First-principles data

Formula; Space group; System; Method; (201) surface energy (lowest-energy termination) [J/m^2]; (201) work function for the energetically most favorable termination [eV]
Y4S3; Cmmm; face: (2 0 1); r2SCAN; 0.74; 2.56